DFT results

With r²SCAN+rVV10, we obtain for triclinic C$_{18}$H$_{32}$Cl$_{2}$CoN$_{12}$O$_{4}$ (P-1) an O–H nearest-neighbor distance of 0.97 Å, a N–H nearest-neighbor distance of 1.02 Å, a C–H nearest-neighbor distance of 1.08 Å, a C–N nearest-neighbor distance of 1.32 Å, a H–Cl nearest-neighbor distance of 2.11 Å and a Co–N nearest-neighbor distance of 2.13 Å.